Calculated properties

α-quartz SiO2(0001) with 9.7 geminal silanols per nm² was studied in HSE06+D3(BJ)//r²SCAN+rVV10 (remark: a thin slab's edges, which may be those of its other face), where its valence band maximum relative to the vacuum level equals -9.29 eV and its conduction band minimum relative to the vacuum level equals -1.64 eV.